Calculated properties

Task: estimate the GGA-PBEsol result for vacancy-compensated Ba-doped Pca2₁ HfO₂, Ba on 3.12% of cation sites and vacancies on 1.56% of O sites ((001)-oriented film at -1% biaxial strain, single Hf₃₁BaO₆₃ special quasirandom structure) (remark: not checked against measurements).
Answer: cell parameter a 5.196 Å, lattice constant b 4.970 Å and lattice constant c 5.102 Å

Q: What does r²SCAN+rVV10 give for the reaction Si-Si + H2O → Si-OH + H-Si of one molecule with one Si-Si bond in a-Si:H with 10 at.% H (H₁₂Si₁₀₈ model) (at a 2.34 Å bond chosen as representative, where the Si under attack is bound to 4 Si and the departing Si to 4 Si, the latter's back bonds at 106°, 106° and 109° to the bond) (remark: a learned potential made the glass; some cells of the glass have a lower form)?
A: The ZPE correction to the energy of the reactant complex (relative to the isolated molecule and pristine glass) is 0.06 eV.

Task: estimate the transition-state theory on rev-vdW-DF2//r²SCAN+rVV10 result for the reaction aniline → C6H6N* + H* (by C-H scission) on pristine Mo(110) (at a gas pressure of 10 Pa, in a 1.12 nm² simulation cell) (remark: this method missed its lab check on sticking probabilities; with estimated vibrations).
Answer: log10(k/s⁻¹) from the adsorbed state at 250 °C 6.3

Task: estimate the HSE06 result for a N-for-O substitution in hafnon (hafnium silicate) (charge +2, spin 1/2, about C1 symmetry, nucleus: O with 1 Si at 1.60 Å and 2 Hf at 2.14 to 2.31 Å, 2.8 Å from the atom with the most spin) (remark: a lower, rearranged state exists).
Answer: principal component of A(¹⁷O) with the smallest absolute value 0.88 MHz, intermediate-magnitude principal value of the ¹⁷O hyperfine tensor 1.01 MHz, largest-magnitude principal value of the ¹⁷O hyperfine tensor -12.9 MHz and core spin-polarisation contribution to A_iso(¹⁷O) 3.62 MHz

Task: estimate the optB88-vdW//r²SCAN+rVV10 result for tris(acetylacetonato)ruthenium adsorbed on a full inhibitor layer of acetic acid (bound by AcOH + OH* → C2H3O2* + H2O; 3.4 per nm²) on amorphous SiO₂ surface with an OH density of 4.1 nm⁻² (1.45 nm² surface unit cell) (remark: not checked against measurements; crowded by its periodic images; one patch of a glass that a learned potential made; the slab has a lower form).
Answer: non-dissociative adsorption energy (negative if bound) -1.71 eV

Q: What does RPBE at r²SCAN's lattice give for a defect pair of a H interstitial defect and a C-for-O substitution in ordered Hf₀.₅Zr₀.₅O₂ (Pc) (polar orthorhombic phase, Hf and Zr in alternate (001) planes, charge -3, at a 4-fold site of O, C1 symmetry, local vibrational mode: the 2nd highest of 4) (remark: the structure may be metastable in r2SCAN)?
A: The harmonic wavenumber is 1252 1/cm.

Task: estimate the r²SCAN-D4//ωB97X-D3(BJ) result for dissociative ionization of gas-phase InBr₂I by electron impact to give InBrI⁺ + Br + 2e⁻ (remark: not checked against measurements).
Answer: thermodynamic energy threshold E_thr at 0 K 10.80 eV

Task: estimate the r²SCAN+rVV10 result for pseudomorphic Ni on Pt(111).
Answer: pseudomorphic strain of the layer relative to its own face-centred cubic (111) plane (positive when stretched) 13.3 %

Task: estimate the ωB97M-V/SMD//B3LYP-D4 result for the intermediate in the aqueous cleavage of the Si-Si bond of SiH2(SiH3)-SiH3 (a cluster model of silicon) by NH3 (3 further explicit waters, etchant at 1 mol/L, direct path with no adduct; at this point: with the bond broken and a new group on the center).
Answer: IAO atomic charge at the Si centre 0.72 e, intrinsic atomic orbital (IAO) charge of the departing silicon -0.29 e and Si–N Wiberg index for the newly created bond 0.67

Task: estimate the PBE0-D3(BJ)//ωB97X-D3(BJ) result for the gas-phase ion-pair formation e⁻ + ScI → Sc⁺ + I⁻ + e⁻ (remark: not checked against measurements; a ground state's spin is unsure).
Answer: thermodynamic energy threshold E_thr at 0 K 6.68 eV

Q: What does r²SCAN + Boltzmann transport with a constant mean free path give for Pt₅CdAs (P4/mmm) (r2SCAN lattice parameters and atomic positions) (remark: this method missed its lab check)?
A: The ordinary R_H at 295 K (H ∥ a, low-field limit, negative if electron-like) is 6.44 ×10⁻¹⁰ m³/C, the ordinary weak-field Hall coefficient at 295 K with the field along the c axis (negative for electron-like carriers) is 3.30 ×10⁻¹⁰ m³/C and the ordinary ⟨R_H⟩ (295 K, B → 0, orientation average) is 5.39 ×10⁻¹⁰ m³/C.

Task: estimate the DD-PBE0 result for an O₂_i molecule in a-In-Ga-Zn-O at an In:Ga:Zn atomic ratio of 2:1:1 (at a site beside a void where it rests at charge 0 as a triplet O2 molecule, with O bonded to no metal, and O bonded to Zn at 2.38 Å, In at 2.63 Å) (remark: a learned potential made the glass; not checked against measurements, and a related check on crystals missed; one site in one model).
Answer: effective U of the defect -0.26 eV